When the reaction Al(CH3)3* → Al(CH3)2* + CH3* on Al/Sc-terminated Al3Sc(111) precovered with 2.5 (MeCp) per nm² (in-plane cell area 2.03 nm²) is calculated with harmonic transition-state theory on r²SCAN+rVV10//rev-vdW-DF2 (remark: the same calculation in rev-vdW-DF2 missed its lab check on clean surfaces' barriers; the surface itself rearranges; the layer rearranges into a higher form than its reference, and a lower one may exist; may include a further rebuilding of the surface; any barrier to entering the layer is left out), the log10(sr) at 300 °C, with sr the reactive sticking coefficient without blocking by the layer is -4.4.

We ran harmonic transition-state theory on r²SCAN+rVV10//rev-vdW-DF2 on *CH3OH → *CH2OH + *H on CH2CHCH2*-precovered Ru(0001), 2.9 CH2CHCH2* nm⁻² (in-plane cell area 1.02 nm²) (remark: the same calculation in rev-vdW-DF2 missed its lab check on clean surfaces' barriers; any barrier to entering the layer is left out) and found that its log10(sr) at 300 °C, with sr the reactive sticking coefficient without blocking by the layer is -4.0.

When *CH3CH2I → *C2H5 + *I on (CH3)3CN*-precovered Mo(110), 2.9 (CH3)3CN* nm⁻² (in-plane cell area 1.75 nm²) is calculated with harmonic transition-state theory on rev-vdW-DF2 (remark: this method missed its lab check on clean surfaces' barriers; any barrier to entering the layer is left out), the log10(sr) at 300 °C, with sr the reactive sticking coefficient without blocking by the layer is 0.0.

We ran harmonic transition-state theory on optB88-vdW//rev-vdW-DF2 on the reaction SiH3Cl* → SiH2Cl* + H* on Si-terminated CoSi2(111) precovered with 2.7 Me-amd per nm² (1.49 nm² cell, Me-amd: N,N'-dimethylacetamidinate) (remark: the same calculation in rev-vdW-DF2 missed its lab check on clean surfaces' barriers; the layer has a lower arrangement that the search missed; any barrier to entering the layer is left out; DFT didn't follow the whole path) and found that its log10(sr) at 300 °C, with sr the reactive sticking coefficient without blocking by the layer is -0.5.

We ran harmonic transition-state theory on r²SCAN+rVV10//rev-vdW-DF2 on the reaction Si2Cl6* → SiCl2SiCl3* + Cl* on Si-terminated NbSi2(10-12) precovered with 3.3 N(CH3)2 per nm² (1.53 nm² cell) (remark: the same calculation in rev-vdW-DF2 missed its lab check on clean surfaces' barriers; the layer rearranges into a higher form than its reference, and a lower one may exist; the search may have missed a lower arrangement of the layer; getting through the layer probably has a higher barrier; may be too fast, as any rise to the separated fragments isn't counted) and found that its log10(sr) at 300 °C, with sr the reactive sticking coefficient without blocking by the layer is -0.3.

When the reaction SiCl4* → SiCl3* + Cl* on Si-terminated MnP-type RhSi(011) (axes b < a < c) precovered with 3.8 CH2CHCH2 per nm² (in-plane cell area 1.58 nm²) is calculated with harmonic transition-state theory on rev-vdW-DF2 (remark: this method missed its lab check on clean surfaces' barriers; counts from the reactant's rearranged layer; the top may be too high, as its layer is in a higher form than the reactant's; the barrier may be too low, as DFT didn't follow the whole path; may be too fast, as any rise to the separated fragments isn't counted), the log10(sr) at 300 °C, with sr the reactive sticking coefficient without blocking by the layer is -17.0.

We ran harmonic transition-state theory on r²SCAN+rVV10//rev-vdW-DF2 on the reaction CoCp(CO)2* → Co(cyclo[CCHCHCHCH])(CO)2* + H* on Co/Si-terminated CoSi(100) precovered with 14.1 Si per nm² (in-plane cell area 1.56 nm²) (remark: the same calculation in rev-vdW-DF2 missed its lab check on clean surfaces' barriers; the barrier may be too high, as the path starts above the reactants' lowest state; the surface itself rearranges; the slab's lower magnetic state isn't used; may be too fast, as any rise to the separated fragments isn't counted) and found that its log10 of the reaction probability per incident gas molecule at 300 °C is -4.8.

We ran harmonic transition-state theory on RPBE//rev-vdW-DF2 on CH3C(CH2)CH3* dissociating to CH3C(CH2)CH2* + H* on Al/Cu-terminated θ-CuAl2(101) and found that its log10 of the reaction probability per incident gas molecule at 300 °C is -10.8.

When the splitting of surface-bound SiH2I2 into adsorbed SiH2I and one iodine adatom on the silicon-terminated (110) face of Mo3Si precovered with 17.0 oxygen atoms per square nanometer (in-plane cell area 1.35 nm²) is calculated with harmonic transition-state theory on rev-vdW-DF2 (remark: this method missed its lab check on clean surfaces' barriers; the layer has a lower arrangement that the search missed; the surface itself rearranges; counts from the reactant's rearranged layer; the top may be too high, as its layer is in a higher form than the reactant's; the search may have missed a lower arrangement of the layer; may include a further rebuilding of the surface; any barrier to entering the layer is left out; only an estimate, as no saddle converged), the log10(sr) at 300 °C, with sr the reactive sticking coefficient without blocking by the layer is -5.0.

We ran harmonic transition-state theory on optB88-vdW//rev-vdW-DF2 on Si2H6* → SiH3SiH2* + H*, Ni/Si-terminated NiSi(111), 1.3 iPr-amd nm⁻² precoverage (1.54 nm² cell, iPr-amd: N,N'-diisopropylacetamidinate) (remark: the same calculation in rev-vdW-DF2 missed its lab check on clean surfaces' barriers; the layer rearranges into a higher form than its reference, and a lower one may exist; the barrier may be far too high, as the top wasn't joined to the reactant; any barrier to entering the layer is left out; no saddle, as the path falls straight to the products) and found that its log10(sr) at 300 °C, with sr the reactive sticking coefficient without blocking by the layer is -2.0.

We ran harmonic transition-state theory on r²SCAN+rVV10//rev-vdW-DF2 on H loss from SiH4* to give SiH3* and H* on the Si-terminated (112) facet of tetragonal-phase WSi2 already carrying 8.0 Cl adatoms per nm² (in-plane cell area 1.24 nm²) (remark: the same calculation in rev-vdW-DF2 missed its lab check on clean surfaces' barriers; the layer has a lower arrangement that the search missed; the surface itself rearranges; counts from the reactant's rearranged layer; may include a further rebuilding of the surface) and found that its log10(sr) at 300 °C, with sr the reactive sticking coefficient without blocking by the layer is -15.1.

We ran harmonic transition-state theory on RPBE//rev-vdW-DF2 on the reaction Ir(CH2CHCH2)3* → Ir(CH2CHCH2)2(CH2CCH2)* + H* on Ir(211) precovered with 7.7 NH per nm² (1.82 nm² cell) (remark: may be too fast, as any rise to the separated fragments isn't counted) and found that its log10(sr) at 300 °C, with sr the reactive sticking coefficient without blocking by the layer is -29.8.

We ran harmonic transition-state theory on optB88-vdW//rev-vdW-DF2 on the reaction SiH3Cl* → SiH3* + Cl* on Si-terminated NiSi2(111) precovered with 5.2 CH2CHCH2 per nm² (1.15 nm² cell) (remark: the same calculation in rev-vdW-DF2 missed its lab check on clean surfaces' barriers; the layer has a lower arrangement that the search missed; the surface itself rearranges; the layer rearranges into a higher form than its reference, and a lower one may exist; the search may have missed a lower arrangement of the layer; only an estimate, as no saddle converged) and found that its log10(sr) at 300 °C, with sr the reactive sticking coefficient without blocking by the layer is -20.8.

When the reaction HI* → H* + I* on Rh(111) precovered with 2.5 Me-amd per nm² (1.57 nm² cell, Me-amd: N,N'-dimethylacetamidinate) is calculated with harmonic transition-state theory on rev-vdW-DF2 (remark: this method missed its lab check on clean surfaces' barriers; any barrier to entering the layer is left out; the saddle is mainly another motion than the bond's breaking), the log10(sr) at 300 °C, with sr the reactive sticking coefficient without blocking by the layer is 0.0.

We ran harmonic transition-state theory on RPBE//rev-vdW-DF2 on H loss from Ti(CH3)Cl3* to form Ti(CH2)Cl3* and H* on the Si-terminated (111) facet of C54-type TiSi2 already bearing 5.9 I adatoms per nm² (in-plane cell area 1.36 nm²) (remark: the layer has a lower arrangement that the search missed; the surface itself rearranges; may be too fast, as any rise to the separated fragments isn't counted) and found that its log10(sr) at 300 °C, with sr the reactive sticking coefficient without blocking by the layer is -31.6.

We ran harmonic transition-state theory on r²SCAN+rVV10//rev-vdW-DF2 on the reaction CH3CHCH2* → CH2CHCH2* + H* on Si-terminated PtSi(011) (axes b < a < c) precovered with 12.7 Pt per nm² (1.58 nm² cell) (remark: the same calculation in rev-vdW-DF2 missed its lab check on clean surfaces' barriers; the layer has a lower arrangement that the search missed; the surface itself rearranges; counts from the reactant's rearranged layer; the layer is metastable) and found that its log10 of the reaction probability per incident gas molecule at 300 °C is 0.0.